formula & symmetry & system & method & remark & result \\
\hline
amorphous Ga-Zn oxide (Ga:Zn = 2:1) & - & Ga atom (neighbours O at 1.87, 1.87 and 1.87 Å; nearest metal Ga at 2.75 Å; 4.92 Å from the defect) with the most spin in its sphere at an O vacancy (charge +1; the missing O was bonded to 3 Ga; nearest metals Ga at 1.5 Å, Ga at 2.2 Å, Ga at 2.6 Å, Zn at 3.3 Å and Ga at 3.3 Å) & LAK on r²SCAN geometries & not checked against measurements; a learned potential made the glass; the isotropic part lacks core polarization; this form is never the stable one in HSE06 & isotropic ⁶⁹Ga hyperfine coupling 1557 MHz; principal ⁶⁹Ga hyperfine value (smallest in size) 1490 MHz; principal ⁶⁹Ga hyperfine value (middle in size) 1490 MHz; principal ⁶⁹Ga hyperfine value (largest in size) 1690 MHz \\
reaction RuO4* → RuO3* + O* on Al-terminated RuAl(100) precovered with 2.8 CH3 per nm² & - & lateral cell area: 1.07 nm² & r²SCAN+rVV10//rev-vdW-DF2 & the same calculation in rev-vdW-DF2 missed its lab check on clean surfaces' barriers; the barrier may be too high, as the path starts above the reactants' lowest state & energy of the transition state relative to the gas-phase reactant -7.32 eV; energy of the transition state less that on the clean surface, both relative to the gas 0.19 eV \\
reaction SiH* → H* + Si* on Si-terminated hexagonal MoSi2(10-11) & - & - & r²SCAN+rVV10//rev-vdW-DF2 & the same calculation in rev-vdW-DF2 missed its lab check & activation barrier from the adsorbed reactant 0.70 eV \\
non-crystalline In-Ga oxide of metal composition In:Ga = 1:2 & - & O atom (neighbours Ga at 1.89 Å (which has 5 O), Ga at 1.93 Å (5 O), In at 2.05 Å (4 O); 3.0 Å from the defect) at an O vacancy holding two H (charge 0; as two H on metals; the missing O was bonded to 1 In and 2 Ga; nearest metals Ga at 1.9 Å, In at 2.4 Å, In at 3.1 Å, Ga at 3.3 Å and Ga at 3.4 Å) & r2SCAN & not checked against measurements; a learned potential made the glass; includes a lasting rearrangement of the glass; with the core hole its sign may differ & initial-state O 1s binding-energy shift (relative to its element's mean in the defect-free film) -0.71 eV; initial-state O 1s binding-energy shift (relative to the same atom without the defect) -0.73 eV \\
4H-SiC (P63mc) with P on 2.78% of the C sites (1.3×10²¹ cm⁻³) & - & periodic array of neutral dopants, site beside 4 Si (hexagonal), at the undoped r2SCAN lattice, site symmetry 3m, no spin-orbit coupling & TASK on r²SCAN geometries & not checked against measurements; another form is close in energy, and other methods may prefer it & Fermi level above the conduction band edge (undoped host with as many electrons in rigid bands) 0.431 eV; density of states at the Fermi level (undoped host with as many electrons in rigid bands) 7.2e+21 per eV per cm³ \\
threefold-coordinated Si atom (two Si neighbors, one O neighbor, one dangling bond) near the substrate interface in Si(001)/SiO2/HfO2 model 2 & - & top interface SiO2/Si(001), no. 1, 0.6 Å on the Si side & HSE06 & one site in one model & net spin moment (charge state +1) 0.00 μB; length of the Si atom's shortest bond, to O (charge state +1) 1.605 Å; intrinsic atomic orbital (IAO) charge of the Si atom (charge state +1) 0.85 e \\
polar o-phase (Pca21) HfO2 containing uncompensated O vacancies at a site concentration of 1.56% & - & (111) film at +2% biaxial strain, Hf32O63 cell, uniform polarization reversal with oxygen crossing the cation planes, through Pbcm & HSE06 on r²SCAN+rVV10 geometries & - & calculated band gap (at the transition state) 3.00 eV \\
adsorbed CH2CCH2 on Ru(10-11) & - & - & detailed balance with unit sticking on optB88-vdW//rev-vdW-DF2 & the same calculation in rev-vdW-DF2 missed its lab check on binding energies & log10 of the desorption rate constant in s⁻¹ (200 °C) -11.0; log10 of the desorption rate constant in s⁻¹ (300 °C) -6.0; log10 of the desorption rate constant in s⁻¹ (400 °C) -2.5 \\
clean Mo(110) surface & - & MoCl5 adsorbed on a full inhibitor layer of phenol (bound by phenol → C6H5O* + ½ H2; 2.6 per nm²), less one molecule per cell,, slab cell with a surface area of 1.54 nm² & optB88-vdW//r²SCAN+rVV10 & not checked against measurements & molecular adsorption energy (negative if bound) -5.66 eV \\
amorphous mixed oxide of indium, gallium and zinc in the atomic proportions 1:2:1 & - & O atom (neighbours Ga at 1.81 Å (which has 4 O), Zn at 1.90 Å (3 O), In at 2.04 Å (5 O); 3.02 Å from the defect) at an O vacancy (charge +1; the missing O was bonded to 1 Ga and 3 Zn; nearest metals Zn at 1.8 Å, Zn at 1.8 Å, Zn at 2.1 Å, Ga at 2.7 Å and In at 3.5 Å) & LAK on r²SCAN geometries & a learned potential made the glass; it may ionize in a larger cell; this form is never the stable one in HSE06 & net s spin on the atom (in its PAW sphere) 0.007 electrons; net p spin on the atom (in its PAW sphere) 0.031 electrons \\
gallium nitride & - & T = 300 K, BTE-RTA & HSE06 (partly with r²SCAN force constants) + Boltzmann transport (3- and 4-phonon and isotope scattering) & - & phonon mean free path (below which 10% of the heat is carried) 70 nm; phonon mean free path (below which 50% of the heat is carried) 390 nm; phonon mean free path (below which 90% of the heat is carried) 5900 nm \\
substitutional Mo at the Al site of the Σ5 (310)[001] symmetric tilt grain boundary in CsCl-type NiAl & - & 0.78 nm² per solute atom & RPBE & not checked against measurements & Rice-Wang change in the work of separation per solute atom (negative if embrittling) (solute left where the cleavage finds it) 0.32 eV \\
Ti substituting for Al at the metastable form of the coincidence interface of RuAl(110) with O-terminated α-quartz SiO2(0001) & - & 1 solute per 1.26 nm², 10:6 surface unit cell match, twist angle 0°, SiO2 strain 1.1% and -1% & PBEsol & not checked against measurements; an idealized interface, with no sites tried inside the SiO2; the partner has distorted; the clean interface may be only metastable; the interface was relaxed in a higher electronic state & segregation energy from a substitutional site in bulk RuAl (negative if bound) (most stable site) -0.04 eV \\
a-InGaZnO4 obtained at a quenching rate of 270 K ps⁻¹ & - & Zn atom (bonded to 4 O and 1 H; to 4 O without the defect; 1.99 Å from the defect) at interstitial H (charge -1; as H on metal; nearest metals In at 1.8 Å, Zn at 2.0 Å, Zn at 2.5 Å, Ga at 3.2 Å and Zn at 3.2 Å) & r2SCAN & such values missed their lab check; a learned potential made the glass; usually not the lowest form at this charge; includes a lasting rearrangement of the glass & quadrupole coupling C_Q of ⁶⁷Zn 26.8 MHz; field-gradient asymmetry η 0.69 \\
In2O3 in the amorphous phase & - & O atom (bonded to 3 In; 3.09 Å from the defect) at an O vacancy holding one H (charge +1; as H on metal; the missing O was bonded to 4 In; nearest metals In at 2.0 Å, In at 2.5 Å, In at 2.6 Å, In at 3.0 Å and In at 3.7 Å) & LAK on r²SCAN geometries & such values missed their lab check; a learned potential made the glass & quadrupole coupling C_Q of ¹⁷O 4.21 MHz \\
bulk solid phase of CoCl2 & R-3m & etch reaction CoCl2(s) + en(g) → CoCl2(en)(g) (en = ethylenediamine) & rev-vdW-DF2//r²SCAN+rVV10 & only r2SCAN+rVV10 has a lab check's verdict & overall reaction energy per atom removed -0.04 eV \\